Computed values

## 4H-CSi, substitutional Cl on the C site next to substitutional Be on the Si site (Cl_C–Be_Si), 4H polytype, charge 0, spin 1/2, on the hexagonal site of C and the quasi-cubic site of Si, about C1 symmetry, nucleus: Be with 3 C at 1.80 to 1.81 Å and 1 Cl at 2.23 Å, part of the defect, 3.89 Å from the atom with the most spin
HSE06 results
smallest in absolute value of the three ⁹Be principal hyperfine couplings: 0.07 MHz
middle in absolute value of the three ⁹Be principal hyperfine couplings: 0.11 MHz
largest-magnitude principal ⁹Be hyperfine value: -0.21 MHz